Calculations on Sr2SnO2Se2 (C2/m, #12) with r²SCAN yield a ΔH_f of -2.10 eV/atom. With r²SCAN, we obtain for ReB2-type tungsten diboride a worst-axis resistivity scaling figure of merit ρ_0 × λ of 37.3 ×10⁻¹⁶ Ω m².